First-principles data

Li2ZnSiSe4 (I-4) / a photodiode's simulation (drift-diffusion, with HSE06's gap and AMSET on r2SCAN's bands) (remark: for evenly absorbed light, since the calculation absorbs none) / saturation photocurrent per unit area 5398.6 A/cm²
skutterudite Co2Ge3S3 (R-3, rhombohedral) / a photodiode's simulation (drift-diffusion, with HSE06's gap and AMSET on r2SCAN's bands) / saturation photocurrent per unit area 3409.5 A/cm²
GaSc3O6 (R-3, rhombohedral) / a photodiode's simulation (drift-diffusion, with HSE06's gap and carriers and r2SCAN's spectrum) (remark: for evenly absorbed light, since the calculation absorbs none) / saturation photocurrent per unit area 2675.7 A/cm²